r²SCAN+SOC gives a phosphorus-for-selenium substitution (P_Se) (6-fold site) in Ba3 Mg1 Se8 Y3 in R-3m, No. 166 (site fraction 1/16) (remark: doubtful: it includes the strain energy of another functional's geometry) a substitution energy of 0.76 eV.
HSE12 predicts that the (10-10) facet of Cd2 S3 Zn1 in P6₃mc, No. 186 (slab thickness = 3.5 Å) has a computed smallest direct gap of 3.471 eV.